wurtzite aluminum nitride, cobalt interstitial (Co<sub>i</sub>), charge state -1, free-carrier scattering neglected, defect concentration 1 × 10²⁰ cm⁻³, directionally averaged; PBEsol (partly with r2SCAN force constants) + T-matrix and Boltzmann transport (remark: the same calculation in r2SCAN missed its lab check on dopants that give free carriers; the defect's scattering is probably a little low; from a small supercell, whose images affect the defect strongly); reduction of the lattice thermal conductivity at 300 K: 60 %; added thermal resistivity at 300 K: 4.8 m K/kW
zinc-blende InAs [F-43m], W on In's site, charge +1, 2 unpaired electrons, no free-carrier scattering, 1e20 defects/cm³; r2SCAN + T-matrix and Boltzmann transport (remark: this method missed its lab check on dopants that give free carriers; the defect's scattering is probably a little low; leaves out scattering by the defect's spin or reorientation; the host's gap nearly or wholly closes in this functional); reduction of the lattice thermal conductivity at 300 K: 26 %; added thermal resistivity at 300 K: 14 m K/kW